First-principles data

gas-phase reaction SiMe3Cl → SiMe3 + Cl by PBE0-D3(BJ) → reaction enthalpy for bond cleavage at 298 K 481.5 kJ mol⁻¹, reaction entropy at a temperature of 298 K and a pressure of 1 bar 140 J/(mol K)
the gas-phase reaction SbMe2(nPr) → SbMe2 + nPr by r2SCAN-D4//PBE0-D3(BJ) → reaction enthalpy for bond cleavage at 298 K 212.9 kJ mol⁻¹